LDA gives FeVO4 (Imma) a computed energy separation between the highest filled and lowest empty states of 0.000 eV.

r2SCAN+SOC gives ZrCuGe$_{2}$ (P4/nmm) an average DOS within approximately ±0.4 eV of the Fermi level of 0.363 states/eV per atom.

PBEsol gives a (10$\bar{1}$0) slab of Ca$_{3}$PtAl$_{3}$Sn$_{2}$ (about 12 Å thick (on the ordered crystal's own axes), with Mg for the outermost Ca) a computed bandgap energy of 0.00 eV.

PBEsol predicts that Nb substituting for Mo (site 1 of 2) in alpha-NiMoO4 (C2/m) (1 in 4) has a total spin moment per cell of 7 μB and a maximum site-projected spin moment of 1.496 μB.

DD-r2SCANH gives a neutral polonium antisite on the lead site in rock salt lead polonide (32-atom cell) (remark: doubtful) a total spin moment per cell of 2 μB and a maximum site-projected spin moment of 0.519 μB.

r2SCAN predicts that a sodium atom occupying an indium lattice site in TlSe-type In$_{0.5}$Ga$_{0.5}$Te (1 in 8) has a cell length a of 8.483 Å and a lattice constant c of 6.801 Å.

PBEsol predicts that Ca$_{3}$NiAl$_{3}$Si$_{2}$(10$\bar{1}$0) surface (P$\bar{6}$2m) (11.8 Å film) has an average DOS within approximately ±0.2 eV of the Fermi level of 0.603 states/eV per atom.

r2SCAN+SOC predicts that Nb substituting for Zr in Zr3InC (Pm-3m) (16.7% Nb) has an average DOS within approximately ±0.4 eV of the Fermi level of 0.567 states/eV per atom.